Simulation summary

When the recoil ejection of TiCl3 from the surface of initially bare TiN(100), then modified (added Cl: 16.8 per nm²) (kick along the outward normal to the group TiCl3 as a whole, which has 3 Ti-Cl bonds to the surface and whose Ti lies 1.69 Å below the highest atom, 0.71 nm² cell at 0 K) is calculated with RPBE on r²SCAN geometries (remark: not checked against measurements), the energy required to fully detach neutral TiCl₃ without re-optimisation of either fragment is 1.72 eV.

When polar orthorhombic (Pca21) ZrO2 with Mg on 3.12% of the cation sites, compensating vacancies on 1.56% of the O sites and uncompensated vacancies on 1.56% of the O sites (stress-free, one quasi-random Zr31MgO62 cell, single domain, axis 1 the long one and 3 along the polarization as counted from fluorite) is calculated with DFT-PBEsol (remark: not checked against measurements), the e33 is -1.56 C m⁻², the e31 is -1.21 C m⁻², the e32 is -1.61 C m⁻², the e15 is -0.19 C m⁻² and the e24 is 0.80 C m⁻².

We ran HSE06 ΔSCF on r²SCAN geometries on fluorine at the oxygen position neighboring boron at the beryllium position (F(O)–B(Be)) in α-BeO (charge 0, atom: B with 3 O at 1.45 to 1.62 Å and 2 Be at 1.88 to 1.97 Å, part of the defect) (remark: such values missed their lab check, which had only other elements) and found that its B 1s core-level binding energy shift relative to substitutional B on the Be site in charge state +1 is -4.24 eV.

When the gas-phase protolysis NbH3Cp2 + HCOOH → NbH2(HCOO)Cp2 + H2 is calculated with ωB97X-D3(BJ), the reaction entropy ΔS_r (298 K, 1 bar) is -52.0 J/(mol K) and the change in zero-point energy on reaction is -17.1 kJ mol⁻¹.

When an O atom (bonded to 1 In and 2 Zn at 1.91 to 1.99 Å) in amorphous 2:1:2 indium-gallium-zinc oxide (defect-free, melt-quenched sample 6) is calculated with HSE06 on r²SCAN geometries (remark: such values missed their lab check; a learned potential made the glass), the ¹⁷O QCC (C_Q) is 5.48 MHz.

When the reaction TaCl* → Ta* + Cl* on Al-terminated Al3Ta(110) precovered with 8.6 C per nm² (1.4 nm² cell) is calculated with optB88-vdW//rev-vdW-DF2 (remark: the same calculation in rev-vdW-DF2 missed its lab check on clean surfaces' barriers; the surface itself rearranges; the layer has a lower arrangement that the search missed; the saddle has no imaginary mode on a rigid slab; may include a further rebuilding of the surface), the activation barrier relative to the adsorbed reactant is 0.82 eV.

When SiH₃ on the Si-terminated CoSi₂(111) surface bearing 0.7 1,4-diisopropyl-1,4-diazabutadiene ligands per nm² (1.49 nm² cell, iPr-dad: 1,4-diisopropyl-1,4-diazabutadiene) is calculated with optB88-vdW//rev-vdW-DF2 (remark: the same calculation in rev-vdW-DF2 missed its lab check on clean surfaces), the ΔE_form (ref. SiH₄(g) and H₂(g)) is -0.91 eV.

We ran rev-vdW-DF2 on Sc substituting for one Co atom 1.9 Å beneath the (0001) surface of ferromagnetic Co and found that its z(Sc) − z(top atoms of clean surface) is -1.86 angstrom, its off-site relaxation distance of scandium is 0.08 angstrom, its Sc–Co NN distance is 2.53 angstrom, its AIM atomic charge q_Sc is 1.27 e, its ΔM_slab is -3.7 μB and its maximum displacement of the host atoms is 0.21 angstrom.